DFT results

Rb2HgSe (space group Fm-3m) by vdW-DF -> G_VRH 8.80 GPa, E_VRH 23.14 GPa, C11 30.32 GPa, C12 16.15 GPa, C44 10.17 GPa
Ti3Co2Cu (space group P4/mmm) by EAM (force field) -> G_VRH 31.63 GPa, E_VRH 87.42 GPa, C11 130.8 GPa, C12 118.6 GPa, C13 120.9 GPa, C33 126.4 GPa
MgScPt (space group I4mm) by PET-OMat-S (machine-learned potential) -> G_VRH 35.28 GPa, E_VRH 91.94 GPa, C11 125.8 GPa, C12 85.60 GPa, C13 59.36 GPa, C33 79.36 GPa
Hf2Pd3Ag (space group P4mm) by MACE-MPA-0 (machine-learned potential) -> G_VRH 56.76 GPa, E_VRH 151.5 GPa, C11 195.1 GPa, C12 146.0 GPa, C13 108.8 GPa, C33 256.8 GPa